Calculated properties

Crystal, Case, Functional, Remark, E_b to the domain wall (positive if attractive) [eV], Absolute energy difference between the two domains [eV]
Al_Hf–V_O complex at the 180° (010) domain wall in orthorhombic Pca2_1 Hf0.5Zr0.5O2, "with the tetragonal pattern reversed and the polar layers in register, which is locally Pbca, cations ordered in planes that alternate along c, charge +1, defect at (0, 0, 0) and (-0.25, -0.25, 0.25) of the non-polar parent's cell, 3-fold O site, one defect per 53 Å² of wall", PBEsol on r2SCAN+rVV10 geometries, "not checked against measurements; uncorrected for its images' field, which can attract the wall", 0.036, 0.001